Simulation summary

At the r2SCAN meta-GGA level, Li₂Sc₃P₃S [R3m, rhombohedral] shows an energy of formation of -1.55 eV per atom.